Within r2SCAN+rVV10, a shorted capacitor of wurtzite AlN (0001) between Ru(0001) electrodes (8 cation planes thick, hcp Ru strained to fit the film, abrupt single-domain model, with 1/3 H added for each outermost cation at its top interface, polarized away from the top interface) (remark: the same calculation in HSE06 missed its lab check; sensitive to the k-mesh) is found to have a φBn at the interface where P points from the electrode into the film of 3.10 eV, a conduction-band offset from the electrode Fermi level (P toward the interface) of 3.20 eV, a hole barrier height for polarization directed away from the interface of 1.83 eV and a hole barrier Φh at the interface with positive bound polarization charge of 1.73 eV.
Within LDA on r2SCAN+rVV10 geometries, a short-circuited capacitor of (100)-oriented tetragonal ZrO₂ (space group P42/nmc) with (110)-oriented rhodium electrodes (8 cation planes thick, clamped to the polar phase's lattice, pseudocubic indices, fourfold axis in the plane along the polar phase's long axis, fcc Rh strained to fit the film, abrupt single-domain model) (remark: the same calculation in HSE06 missed its lab check) is found to have an average electron Schottky barrier of the top and bottom interfaces of 1.46 eV and a ΦBp (mean of top and bottom interfaces) of 2.53 eV.
Within PBEsol on r2SCAN+rVV10 geometries, a w-Al₀.₇₅Y₀.₂₅N(0001) capacitor (Mo(110) electrodes, shorted, V = 0) (8 cation planes thick, ordered alloy with zigzag chains of the rarer cation, bcc Mo strained to fit the film, single domain) (remark: the same calculation in HSE06 missed its lab check; the electrode is strained by up to 5.1%; an interface reacted) is found to have a φBn at the interface where P points from the electrode into the film of 0.56 eV, a conduction-band offset from the electrode Fermi level (P toward the interface) of 1.24 eV, a hole barrier height for polarization directed away from the interface of 2.17 eV and a hole barrier Φh at the interface with positive bound polarization charge of 1.50 eV.
Within RPBE on r2SCAN+rVV10 geometries, (001)-oriented polar orthorhombic HfO₂ (space group Pca2_1) between short-circuited (111)-oriented palladium electrodes (8 cation planes thick, fcc Pd strained to fit the film, abrupt single-domain model, polarization counted from cubic fluorite) (remark: the same calculation in HSE06 missed its lab check; the electrode is strained by up to 5.3%; an electrode reconstructed) is found to have a φBn at the interface where P points from the electrode into the film of 2.50 eV, a conduction-band offset from the electrode Fermi level (P toward the interface) of 3.21 eV, a hole barrier height for polarization directed away from the interface of 2.10 eV and a hole barrier Φh at the interface with positive bound polarization charge of 1.39 eV.